formula & space group & system & theory & remark & result \\
\hline
the gas-phase reaction BMe2(NHEt) → BMe2(NH2) + C2H4 & - & - & transition-state theory on PBE0-D3(BJ) & not checked against measurements & log10[k∞(200 °C)/s⁻¹] -25.3; log10[k∞(300 °C)/s⁻¹] -18.5; log10[k∞(400 °C)/s⁻¹] -13.7 \\
amorphous In₂O₃ (a-In₂O₃) & - & In atom (neighbours O at 2.09, 2.12, 2.14, 2.22, 2.33 and 2.34 Å; nearest metal In at 3.37 Å; 2.57 Å from the defect) at interstitial H (charge +1; as a hydroxyl; nearest metals In at 2.5 Å, In at 2.6 Å, In at 2.7 Å, In at 2.8 Å and In at 3.0 Å) & r²SCAN ΔSCF & not checked against measurements; a learned potential made the glass; without the cell's charged background, about 0.2 eV higher per unit of positive charge & In 3d binding energy relative to the average for indium in the defect-free film -0.04 eV \\
amorphous InGaZnO4 of low density (4.75 g/cm³) & - & Zn atom (bonded to 4 O; 3.99 Å from the defect) at an O vacancy (charge +2; the missing O was bonded to 2 In and 1 Ga; nearest metals In at 2.1 Å, In at 2.3 Å, Ga at 2.7 Å, Ga at 3.3 Å and Ga at 3.9 Å) & DFT-r2SCAN & such values missed their lab check; a learned potential made the glass & zinc-67 quadrupolar coupling C_Q 22.5 MHz; asymmetry η_Q of the quadrupole coupling tensor 0.64 \\
gaseous Ru(allyl)I & - & name: (allyl)iodoruthenium & binary-encounter-Bethe (BEB) theory on Hartree-Fock orbitals with an ωB97M-V threshold & not checked against measurements; Hartree-Fock's electronic state may differ from DFT's & electron-impact TICS at 70 eV 17.5 Å²; electron-impact TICS at 100 eV 16.7 Å²; electron-impact TICS at 200 eV 13.0 Å²; electron-impact TICS at 500 eV 7.53 Å²; electron-impact TICS at 1000 eV 4.55 Å² \\
the Σ9 (5 5 11)/(1 1 13)[1-10] asymmetric tilt grain boundary in fcc Cu & - & - & PBEsol + Landauer transport & the same calculation in r2SCAN missed its lab check; may depend on the cell's size & resistance–area product (RA) 0.124 fΩ m²; electron reflection coefficient R (mean), (5 5 11) side incidence 12.8 %; electron reflection coefficient R (mean), (1 1 13) side incidence 11.6 %; areal Landauer conductance 0.9875 ×10¹⁵ S/m² \\
asymmetric 45° grain boundary (11 -2 -9 -8)/(-3 10 -7 -12) in hcp Ru & - & - & PBEsol + Landauer transport & the same calculation in r2SCAN missed its lab check & resistance–area product (RA) 0.734 fΩ m²; electron reflection coefficient R (mean), (11 2̄ 9̄ 8̄) side incidence 53.0 %; mean backscattering probability for electrons from the (-3 10 -7 -12) grain 56.1 %; areal Landauer conductance 0.7432 ×10¹⁵ S/m² \\
clean wurtzite ZnO(101̄0) & - & N atom (in C6H18HfN3; bonded to 2 C and Hf, and to Zn of the surface; one of 2 alike) of the adsorbed product of the step Hf(NMe2)4 → Hf(NMe2)3* + NMe2*, areal coverage of 0.75 per square nanometer & r²SCAN ΔSCF on r²SCAN+rVV10 geometries & its lab check passed, but had no case like this; the product may have lower forms & N 1s XPS binding energy referred to the vacuum level of the surface before adsorption and calibrated to a single measured peak 403.54 eV \\
ordered Sc₀.₁₂₅Al₀.₈₇₅N & Cm & substitutional gallium on the scandium site, ordered alloy, chemical potentials referenced to the elemental phases & r²SCAN with HSE06 band edges & not checked against measurements & formation energy ΔE_f with the Fermi level at the center of the bandgap 1.71 eV; most stable charge state with the Fermi level at midgap 0.00 e \\
amorphous SiO2 with 4.1 OH per nm² & - & reaction [CH3O3S]* + Hf(NMe2)4 → NMe2* + [CH3O3S]Hf(NMe2)3 (Hf(NMe2)4 = tetrakis(dimethylamido)hafnium) at a full inhibitor layer of methanesulfonic acid (bound by MeSO3H + OH* → CH3SO3* + H2O; 3.4 per nm²), 1.45 nm² cell & HSE06-D3(BJ)//r²SCAN+rVV10 & not checked against measurements; one patch of a glass that a learned potential made; the slab has a lower form & ΔE_r for forming the adsorbed products from the non-interacting reactants -1.55 eV \\
gas-phase reaction Ti(NiPr2)(OMe)3 → TiH(OMe)3 + iPrN=CMe2 & - & - & PBE0-D3(BJ) & not checked against measurements & reaction enthalpy at 298 K 169.5 kJ/mol; entropy of reaction, ΔS_rxn (T = 298 K, P = 1 bar) 190 J/(mol K) \\
a-Al₂O₃ with an OH site density of 7.2 sites/nm² & - & reaction OH* + PhPO3H2 → C6H6O3P* + H2O (PhPO3H2 = phenylphosphonic acid), 1.11 nm² supercell & ωB97M-V//r²SCAN+rVV10 & not checked against measurements; one patch of a glass that a learned potential made; the slab has a lower form & ΔE_r for forming the adsorbed products from the non-interacting reactants -2.45 eV; reaction energy between isolated reactants and isolated products -1.37 eV; reaction energy for desorption of the gaseous product 1.07 eV \\
the gas-phase dissociation Co(MeCp)(CO)2 → Co(CO)2 + MeCp & - & - & ωB97M-V//ωB97X-D3(BJ) & not checked against measurements & bond dissociation energy at 0 K 3.31 eV \\
W on In's site with added H near the interface of amorphous Al2O3 on amorphous In3GaZn2O8 & - & 2.5 Å into the amorphous In3GaZn2O8 from interface 1 & DFT-r2SCAN & one site in one model; one charge is only metastable; includes a wider rearrangement of the stack; its depth differs with its charge; the same calculation in HSE06 missed its lab check & ε(+4/+3) − E_VBM, a-In₃GaZn₂O₈ 2.88 eV \\
reaction Rh(MeCp)* → Rh* + (MeCp)* on Rh(211) & - & - & rev-vdW-DF2 & this method puts whole depositions too far uphill & Δ_rE for separately adsorbed species 0.10 eV \\
cleavage of the Si(SiH₃)–H bond in gas-phase SiH₃SiH & - & - & PBE0-D3(BJ)//ωB97X-D3(BJ) & not checked against measurements & bond dissociation energy at 0 K 3.04 eV \\
amorphous Si₃N₄ surface with 4.3 NH₂ nm⁻² and 4.3 NH nm⁻² & - & reaction N-H* + MoO2Cl2 → N-MoO2Cl* + HCl at a full inhibitor layer of butylamine (bound by BuNH2 → C4H11N*; 1.7 per nm²), less one molecule per cell,, 1.16 nm² supercell & HSE06-D3(BJ)//r²SCAN+rVV10 & not checked against measurements; its edge-sharing tetrahedra may be unusually reactive; one patch of a glass that a learned potential made; the slab has a lower form & reaction energy between isolated reactants and isolated products -0.86 eV \\
gas-phase reaction between TiCl₄ and SiCl₂ yielding the insertion product Ti(SiCl₃)Cl₃ & - & - & PW6B95-D3(BJ)//ωB97X-D3(BJ) & the same calculation in ωB97M-V missed its lab check on transition metals' reaction enthalpies & enthalpy of reaction at 298 K -78.0 kJ/mol \\
solid Si3O2Cl8 (SMILES Cl[Si](Cl)(Cl)O[Si](Cl)(Cl)O[Si](Cl)(Cl)Cl) & - & orthorhombic molecular crystal, Pnma (No. 62), Z = 4 & r²SCAN-D4//rev-vdW-DF2 & the same calculation in rev-vdW-DF2 missed its lab check on differences between like compounds & magnitude of the static lattice energy (vibrations neglected) 86.0 kJ/mol; ΔH_subl at T = 298 K 81.1 kJ/mol; ΔE_disp (D4 part of the static sublimation energy) 61.2 kJ/mol \\
Sn-N bond-breaking reaction in wet etching of an oxidized tin nitride surface (modeled as the cluster Sn(OH)₃-NHSn(OH)₃) by aqueous HF₂⁻ & - & with 3 extra explicit water molecules and 1 M etchant, route where the new group first attaches to the metal & ωB97M-V/SMD//B3LYP-D4 & this method missed its lab check; includes the metal's uptake of water; the metal may hold too few waters; forms with a further bridge, which can be much lower, were left out & Gibbs free energy of the reactant complex relative to the separated reactants at 25 °C -102.2 kJ/mol; G(TS1) − G(separated reactants) for Sn–F bond formation with H transfer at 25 °C -91.8 kJ/mol; ΔG for forming the first intermediate, with the bond unbroken and a new non-water ligand on the metal, from the separate reactants at 25 °C -132.3 kJ/mol; ΔG_TS2 (Sn-F bond forming + H transfer, T = 25 °C, relative to the free reactants) -75.1 kJ/mol; Gibbs free energy change at 25 °C from the separated reactants to the second intermediate, with the bond intact and a new non-water ligand on the metal center -133.7 kJ/mol; relative Gibbs energy of TS3 (Sn-N scission, 25 °C, separated reactants = 0) -80.1 kJ/mol \\
CdCl → Cd + Cl (gas phase) & - & - & CCSD(T)//ωB97X-D3(BJ) & not checked against measurements & bond dissociation energy at 0 K 1.80 eV \\
Ti(N(CH3)2)3Cp adsorbed on Si-terminated C54-TiSi2(111) & - & - & detailed balance with unit sticking on rev-vdW-DF2 & this method missed its lab check on binding energies & log10 of the rate constant for desorption in s⁻¹ at 200 °C 8.3; log10 of the rate constant for desorption in s⁻¹ at 300 °C 10.3; log10 of the rate constant for desorption in s⁻¹ at 400 °C 11.7 \\
gaseous ReF5 & - & - & ωB97M-V//ωB97X-D3(BJ) & the singlet is spin-contaminated, so the true gap may be twice this; strong spin-orbit coupling is left out & singlet energy relative to the triplet 37.5 kJ/mol \\
gas-phase dissociative electron attachment e⁻ + InH3(NHMe2) → InH3⁻ + HNMe2 & - & - & r²SCAN-D4//ωB97X-D3(BJ) & not checked against measurements & 0 K thermochemical threshold energy 0.26 eV \\
cubic Laves phase Al₂La & - & - & DFT-HSE06 & not checked against measurements & ρλ at constant λ 16.0 ×10⁻¹⁶ Ω m² \\